Calculated properties

The band of the Si-O stretch of OH bonded to Si (mixed with the Si-O stretch of O bonded to Hf and Si; one mode per cell) at the reacting site before the step O-H* + (O)2HfCl2* → (O)3HfCl* + HCl (earlier: HfCl4 binds at O-H and loses Cl as HCl, then the grafted group loses Cl as HCl to another O-H) on a-SiO₂ surface at a coverage of 4.1 OH/nm² (cell covering 1.5 square nanometres) was studied in DFT (PBEsol) (remark: not checked against measurements; one small patch, and a learned potential made the glass; rough, from few k-points), where its infrared intensity (per cell, summed over both in-plane directions) equals 600 km/mol.